Computed values

compound & space group & case & method & result \\
\hline
HfZrTaS6 & P3m1 & Cr at the Ta position, 1 out of 4 & PBEsol+DMFT & largest screened d-shell local moment in the paramagnetic phase 3.245 μ_B; maximum short-time (τ = 0) d-shell moment 3.462 μ_B \\
Ta5Fe & P4/mmm & - & r²SCAN+rVV10 & DOS within ~0.2 eV of EF 0.842 states/eV per atom; spin polarisation near the Fermi level 6.57 %; largest atomic spin magnetic moment 1.668 μ_B \\
K3Na3Nb8P5O35 & R32 & - & GGA-PBEsol & formation energy -2.6 eV per atom \\
Sc5Co4Pd & P4/mmm & (110) surface plane, 8.7 Å thick film & r²SCAN+rVV10 & surface energy σ 2.0 J/m2 \\